Computed values

* NbHf2Sc in Pmm2, -1% biaxial strain in the (001) plane: DFT-PBEsol lattice constant a 3.048 Å, lattice constant b 4.879 Å, lattice constant c 5.536 Å, density 9.980 g/cm³, mean distance to the nearest neighbour 2.979 Å, shortest distance from Nb to its first shell of neighbours 2.944 Å
* inverse perovskite PbBa3O, -2.4% biaxial strain in the (001) plane, other dimensions held: r2SCAN+D3(BJ) energy relative to the unstrained cell 13.34 meV/atom, mean in-plane stress, positive in tension -2.724 GPa